Crystal; Case; Functional; Remark; Result
co-substituted orthorhombic HfO2 (space group Pbcn, No. 60) with cation-site occupancies of 6.25% Y and 3.12% Ce and 1.56% of the O sublattice unoccupied to balance the charge; zero external stress, random alloy modelled by one Hf29Y2CeO63 SQS; r2SCAN+rVV10; not checked against measurements; calculated band gap Eg (counting any defect levels) 2.40 eV
B3-type GaN with Sc at 16.7% cation-site occupancy; zero external stress, random alloy modelled by one Ga40Sc8N48 SQS; HSE06 on r2SCAN+rVV10 geometries; this method missed its lab check; calculated band gap Eg (counting any defect levels) 3.48 eV
polar orthorhombic (Pca21) ZrO2 with Ge on 6.25% of the cation sites; (001) film at +1% biaxial strain, one quasi-random Zr30Ge2O64 cell; r2SCAN+rVV10; not checked against measurements; calculated band gap Eg (counting any defect levels) 4.34 eV
wurtzite-structure Al0.75Sc0.25N with 12.5% cation-site occupancy by germanium and 4.17% charge-compensating metal-site vacancies; no applied stress, one quasirandom Al28Sc12Ge6N48 supercell, single-domain homogeneous reversal by way of the h-BN-type structure; HSE06 on r2SCAN+rVV10 geometries; -; calculated band gap Eg (at the transition state) 3.38 eV
polar orthorhombic (Pca21) HfO2 with Ba on 3.12% of the cation sites and compensating vacancies on 1.56% of the O sites; fully relaxed, one Hf31BaO63 SQS, uniform shift-across (SA) switching path through Pbcm, O passing through the cation planes; HSE06 on r2SCAN+rVV10 geometries; -; calculated band gap Eg (at the transition state) 5.17 eV
o-ZrO2 (Pca2₁, polar); film constrained in plane to the (111) net of the polar phase, biaxially strained by +3%, in its own energetically favored orientation; HSE06 on r2SCAN+rVV10 geometries; not checked against measurements; calculated band gap Eg 5.50 eV
bulk tetragonal (P42/nmc) Hf0.5Zr0.5O2; ordered alloy, clamped to the polar phase's lattice in its (100) plane, pseudocubic indices, fourfold axis in the plane along the polar phase's long axis; HSE06 on r2SCAN+rVV10 geometries; not checked against measurements; calculated band gap Eg 6.00 eV
monoclinic (P21/c) ZrO2 with La on 6.25% of the cation sites, Si on 3.12% of the cation sites and compensating vacancies on 1.56% of the O sites; stress-free, one quasi-random Zr29La2SiO63 cell; HSE; not checked against measurements; calculated band gap Eg (counting any defect levels) 5.48 eV
Ga-doped, O-deficient tetragonal HfO2 (P42/nmc) with Ga on 18.8% of cation sites and compensating vacancies on 4.69% of O sites; zero external stress, random alloy modelled by one Hf26Ga6O61 SQS; HSE06 on r2SCAN+rVV10 geometries; "not checked against measurements; the tetragonal cell is distorted, and is tetragonal only on average"; calculated band gap Eg (counting any defect levels) 5.66 eV
polar Pca2₁ phase of ZrO2 with 12.5 cat.% Gd and 12.5 cat.% Ta; zero external stress, random alloy modelled by one Zr24Gd4Ta4O64 SQS; HSE; "not checked against measurements; 4f levels left out"; calculated band gap Eg (counting any defect levels) 5.25 eV
P21/c Hf0.5Zr0.5O2 with 3.12% of the cations replaced by Ba, charge-balanced by O vacancies at 1.56% site concentration; coherent with the (111) plane of the polar phase at +3% biaxial strain, in its own most stable orientation, one SQS supercell (Zr16Hf15BaO63); LDA; not checked against measurements; calculated band gap Eg (counting any defect levels) 3.79 eV
cubic rocksalt (B1) Al0.83Sc0.17N with 50% gallium substitution on the cation sublattice; zero external stress, random alloy modelled by one Ga24Al16Sc8N48 SQS; HSE06 on r2SCAN+rVV10 geometries; this method missed its lab check; calculated band gap Eg (counting any defect levels) 3.24 eV
m-Hf0.5Zr0.5O2 (space group P21/c) with uncompensated oxygen vacancies at 3.12% of oxygen sites; coherent with the (001) plane of the polar phase at +2% biaxial strain, in its own most stable orientation, one SQS supercell (Hf16Zr16O62); HSE06 on r2SCAN+rVV10 geometries; not checked against measurements; calculated band gap Eg (counting any defect levels) 1.75 eV
layered hexagonal (held flat) ZnO with Sr on 16.7% of the cation sites; stress-free, one quasi-random Zn40Sr8O48 cell; HSE06 on r2SCAN+rVV10 geometries; this method missed its lab check; calculated band gap Eg (counting any defect levels) 2.83 eV
GdScO3 with the perovskite structure; epitaxial (001) film, -3% in-plane biaxial strain, P21/m symmetry; GGA-PBEsol; "not checked against measurements; 4f levels left out"; calculated band gap Eg 4.31 eV
anatase TiO2 with 1 N for O and 1 interstitial H in 8 formula units; lowest arrangement found, stress-free, space group Cm; HSE06 on r2SCAN+rVV10 geometries; not checked against measurements; calculated band gap Eg 3.41 eV
polar orthorhombic (Pca21) Hf0.25Zr0.75O2 with Ce on 6.25% of the cation sites; stress-free, one quasi-random Zr23Hf7Ce2O64 cell, uniform polarization reversal with the polar and spacer layers swapping roles; HSE06 on r2SCAN+rVV10 geometries; "the band's highest image may be no saddle; another path to the same state is lower"; calculated band gap Eg (at the transition state) 4.21 eV
polar orthorhombic (Pca21) Hf0.5Zr0.5O2 with Y on 6.25% of the cation sites and compensating vacancies on 1.56% of the O sites; (001) film, εxx = εyy = +2%, single SQS cell (Hf15Zr15Y2O63); HSE06 on r2SCAN+rVV10 geometries; not checked against measurements; calculated band gap Eg (counting any defect levels) 4.88 eV
perovskite SrTiO3 with 1 Sr replaced by La and 1 Ti by Ga in a supercell of 8 formula units; single SQS, zero stress, space group P1; DD-PBE0 on r2SCAN+rVV10 geometries; "not checked against measurements; its symmetry isn't settled"; calculated band gap Eg 3.53 eV
non-polar orthorhombic HfO2 (space group Pbcn) doped with 3.12 cat.% Sr and charge-balanced by oxygen vacancies on 1.56% of oxygen sites; coherent with the (001) plane of the polar phase at -2% biaxial strain, in its own most stable orientation, one SQS supercell (Hf31SrO63); r2SCAN+rVV10; not checked against measurements; calculated band gap Eg (counting any defect levels) 4.22 eV
Ca/Nb co-substituted ZrO2 (monoclinic, P21/c) with cation fractions of 3.12% and 6.25%, respectively; zero external stress, random alloy modelled by one Zr29Nb2CaO64 SQS; LDA; not checked against measurements; calculated band gap Eg (counting any defect levels) 3.14 eV
P21/c-phase ZrO2 with 12.5% Ge on cation sites, the dopants filling adjacent cation planes in turn, with the plane normal along the polar phase's b axis; fully relaxed Zr28Ge4O64 supercell; HSE; not checked against measurements; calculated band gap Eg (counting any defect levels) 5.40 eV
polar orthorhombic (Pca21) ZrO2 with In on 3.12% of the cation sites and Ta on 3.12% of the cation sites; stress-free, one quasi-random Zr30InTaO64 cell; HSE; not checked against measurements; calculated band gap Eg (counting any defect levels) 5.31 eV
MoS2 (bottom)/MoS2 (middle)/WS2 (top) in AbA BaB AbA registry; site letters run upward, cations lowercase and anions uppercase, layers constrained to equal in-plane lattice constants; HSE06 on r2SCAN+rVV10 geometries; not checked against measurements; calculated band gap Eg 1.57 eV
polar orthorhombic (Pca21) ZrO2 with Mg on 9.38% of the cation sites and compensating vacancies on 4.69% of the O sites; stress-free, one quasi-random Zr29Mg3O61 cell, uniform polarization reversal through the tetragonal structure; HSE06 on r2SCAN+rVV10 geometries; a more distorted form of the stress-free polar phase is lower; calculated band gap Eg (at the transition state) 5.12 eV
α-PbO2 phase of TiO2 with 1 calcium in place of titanium and 1 oxygen vacancy per 12 formula units; space group P1, fully optimized lattice, most stable atomic arrangement found; HSE06 on r2SCAN+rVV10 geometries; "not checked against measurements; the α-PbO2-type cell is partly reconstructed; the α-PbO2-type cell's phonons weren't tested"; calculated band gap Eg 4.08 eV
1L-WSe2 on polar 1L-In2S3 (α-In2Se3 type); √3×√3 polar layer rotated 30° and strained to the 2×2 WSe2 lattice, with its polarization and tetrahedrally coordinated side toward the overlayer; rev-vdW-DF2 with spin-orbit coupling; not checked against measurements; calculated band gap Eg 0.79 eV
tetragonal (P42/nmc) Hf0.5Zr0.5O2 with Gd on 6.25% of the cation sites and compensating vacancies on 1.56% of the O sites; clamped to the polar phase's (001) plane at -2% biaxial strain, in its own lowest orientation, one quasi-random Hf15Zr15Gd2O63 cell; r2SCAN+rVV10; "not checked against measurements; 4f levels left out"; calculated band gap Eg (counting any defect levels) 4.52 eV
polar orthorhombic (Pca21) HfO2 with Sn on 3.12% of the cation sites; stress-free, one quasi-random Hf31SnO64 cell; HSE06 on r2SCAN+rVV10 geometries; not checked against measurements; calculated band gap Eg (counting any defect levels) 5.61 eV
Al0.75Sc0.25N (wurtzite), Ga content 33.3% of cation sites; no applied stress, one quasirandom Al20Ga16Sc12N48 supercell, single-domain homogeneous reversal by way of the h-BN-type structure; HSE06 on r2SCAN+rVV10 geometries; -; calculated band gap Eg (at the transition state) 3.27 eV
ZrO2 + 12.5 at.% Ga (cation basis), orthorhombic Pbca, antipolar, with 3.12% of O sites empty to balance the dopant charge; zero external stress, random alloy modelled by one Zr28Ga4O62 SQS; HSE06 on r2SCAN+rVV10 geometries; not checked against measurements; calculated band gap Eg (counting any defect levels) 5.23 eV
TiO2:Hf (rutile, 1 Hf_Ti in 8 f.u.); fully strained epitaxial (110) film on RuO2, P1 phase; GGA-PBEsol; "not checked against measurements; for one orientation of the dopants"; calculated band gap Eg 2.00 eV